DFT results

Task: estimate the DFT (r2SCAN) result for CsMgH₃ (R-3m) (300 K).
Answer: lattice thermal conductivity 4.6 W/(m K), isotopically pure lattice thermal conductivity 4.7 W/(m K), lattice thermal conductivity in 100 nm grains 2.6 W/(m K), lattice thermal diffusivity 3.3 mm²/s, isochoric heat capacity 1.42 MJ/(m³ K) and heat capacity weighted anharmonic linewidth percent of frequency 3.0

Q: What does r²SCAN + SOC give for holes in TmCuPb (P6₃mc) (remark: The undoped crystal's own electrons and holes change the coefficient by 10 μV/K or more up to 10²⁰ per cm³ at 300 K, up to 10²¹ at 600 K and up to 10²¹ at 900 K, and the second set's often at heavier doping and lower temperature too. Those values, of which some even have their sign reversed, hang on the overlap, and on giving electrons and holes the same relaxation time. r2SCAN can close a real gap. In the DFT code and without spin-orbit coupling, HSE06 gives these bands no gap)?
A: The Seebeck coefficient at 300 K (doping 1e+18 per cm³) is -14 μV/K, the Seebeck coefficient at 300 K (doping 1e+19 per cm³) is -14 μV/K, the Seebeck coefficient at 300 K (doping 1e+20 per cm³) is -14 μV/K and the Seebeck coefficient at 300 K (doping 1e+21 per cm³) is 4 μV/K.

Q: What does r²SCAN+rVV10 give for Ca2GeS4 (Pnma) (at 300 K)?
A: The frequency below which heat is carried in 100 nm grains (50%) is 59 cm-1 and the frequency below which heat is carried in 100 nm grains (90%) is 153 cm-1.

Task: estimate the DFT (r2SCAN) result for rhombohedral barium titanate.
Answer: highest phonon frequency 781 cm-1, highest longitudinal phonon frequency at gamma 708 cm-1, mean phonon frequency 321 cm-1, Debye temperature of the mean phonon frequency 615 K, widest phonon gap 122 cm-1 and zero point energy 59.6 meV/atom

Q: What does r²SCAN + SOC give for holes in B1 scandium arsenide (remark: The undoped crystal's own electrons and holes change the coefficient by 10 μV/K or more up to 10²¹ per cm³ at 300 K, up to 10²¹ at 600 K and up to 10²¹ at 900 K, and the second set's often at heavier doping and lower temperature too. Those values, of which some even have their sign reversed, hang on the overlap, and on giving electrons and holes the same relaxation time. r2SCAN can close a real gap. HSE06 gives these bands no gap)?
A: The Seebeck coefficient at 900 K (doping 1e+18 per cm³) is -14 μV/K, the Seebeck coefficient at 900 K (doping 1e+19 per cm³) is -13 μV/K, the Seebeck coefficient at 900 K (doping 1e+20 per cm³) is -12 μV/K and the Seebeck coefficient at 900 K (doping 1e+21 per cm³) is 2 μV/K.

Task: estimate the r²SCAN+rVV10 result for MnNb2S6 (C2/m) (at 300 K).
Answer: lattice thermal conductivity (a) 3.0 W/(m K), lattice thermal conductivity (b) 29 W/(m K) and lattice thermal conductivity (c) 13 W/(m K)

Q: What does r²SCAN + SOC give for Li₄SrP₂ (R-3m)?
A: The undoped conductivity over relaxation time (900 K) is 0.0025 ×10¹⁸ per Ω m s.

Q: What does r²SCAN+U give for AgCr₃O₈ (C2/m)?
A: The energy of formation is -1.65 eV per atom.